Simulation summary

When Al₂CaSiN₄ (space group P3₁21) is calculated with DFT (r2SCAN), the electronic permittivity by r2SCAN is 4.50.
We ran DFT (r2SCAN) on Ga4As2O9 (space group P2/m) and found that its electronic permittivity by r2SCAN is 3.88.